[r²SCAN] Cl dopant at the coincident-lattice interphase boundary between Ru(0001) and body-centred cubic Ta(110), one solute atom per 0.76 nm², matched at 6:5 surface cells, rotated by 19.5°, Ta strained by 0.2% and -1.8% (remark: not checked against measurements; an idealized interface, with no sites tried inside the Ta): energy change on moving the solute from a substitutional site in bulk Ru to the most stable segregation site = -1.58 eV
[GGA-PBEsol] Al at the coincidence interface of Ru(0001) with Ti(0001), one solute atom per 1.01 nm², matched at 16:13 surface cells, rotated by 13.9°, Ti strained by 2.2% and 2.2% (remark: not checked against measurements; an idealized interface, with no sites tried inside the Ti): energy change on moving the solute from a substitutional site in bulk Ru to the most stable segregation site = -0.35 eV
[r²SCAN] molybdenum at the coincidence-lattice interface between Ru(0001) and the N-terminated (000-1) face of wurtzite-structure AlN, substituting on the most compressed Ru site, one solute atom per 0.76 nm², matched at 4:3 surface cells, rotated by 30°, AlN strained by 0.5% and 0.5% (remark: not checked against measurements; an idealized interface, with no sites tried inside the AlN): energy of the segregated solute minus that of the solute on a substitutional site in bulk Ru = -0.21 eV
[r²SCAN] Ni at the Ru(0001)/O-terminated α-quartz SiO2(0001) coincidence interface, most stable interstitial site, one solute atom per 0.82 nm², matched at 13:4 surface cells, rotated by 13.9°, SiO2 strained by -0.9% and -0.9% (remark: not checked against measurements; an idealized interface, with no sites tried inside the SiO2): energy of the segregated solute minus that of the solute on a substitutional site in bulk Ru = -0.81 eV
[r²SCAN] Cr at the (20-21)[1-210] symmetric tilt grain boundary in hcp Ru, one solute atom per 0.72 nm² (remark: this method missed its lab check): energy change on moving the solute from a substitutional site in bulk Ru to the most stable segregation site = -0.16 eV
[r²SCAN] V at the coincidence interface of Ru(0001) with β-Si3N4(0001), substituting for Ru 0.9 Å from the interface plane, one solute atom per 1.58 nm², matched at 25:3 surface cells, rotated by 30°, Si3N4 strained by 2.6% and 2.6% (remark: not checked against measurements; an idealized interface, with no sites tried inside the Si3N4): energy of the segregated solute minus that of the solute on a substitutional site in bulk Ru = -0.56 eV